Computed values

## perovskite-phase CaTiO₃ with 1 indium and 1 niobium co-substituted for titanium in every 8 formula units, most stable configuration found, fully relaxed cell, P1 symmetry
DFT-PBEsol results
remark: not checked against measurements
lowest Γ-point optical phonon frequency (40-atom cell, no LO-TO splitting): 68 cm-1
frequency of the highest zone-center optical mode (40 atoms per cell, no LO/TO splitting): 805 cm-1

## perovskite CaTiO₃ with 2 Gd substituting for Ca and 1 Ca vacancy per 8 formula units, lowest-energy configuration found, zero stress, space group Pm
DFT-PBEsol results
remark: not checked against measurements
lowest Γ-point optical phonon frequency (39-atom cell, no LO-TO splitting): 80 cm-1
frequency of the highest zone-center optical mode (39 atoms per cell, no LO/TO splitting): 810 cm-1

## rutile cell of 16 TiO₂ formula units in which 1 Lu and 1 Ta occupy Ti sites, lowest in energy of the arrangements tried, relaxed to σ_ij = 0, Cm space group
DFT-PBEsol results
remark: not checked against measurements; the rutile cell can't hold a distortion that may lower it
lowest Γ-point optical phonon frequency (48-atom cell, no LO-TO splitting): 42 cm-1
frequency of the highest zone-center optical mode (48 atoms per cell, no LO/TO splitting): 822 cm-1

## rutile cell of 16 TiO₂ formula units in which 1 Nd and 1 Ta occupy Ti sites, lowest in energy of the arrangements tried, relaxed to σ_ij = 0, Cm space group
DFT-PBEsol results
remark: not checked against measurements; the rutile cell is partly reconstructed; the rutile cell can't hold a distortion that may lower it
lowest Γ-point optical phonon frequency (48-atom cell, no LO-TO splitting): 33 cm-1
frequency of the highest zone-center optical mode (48 atoms per cell, no LO/TO splitting): 822 cm-1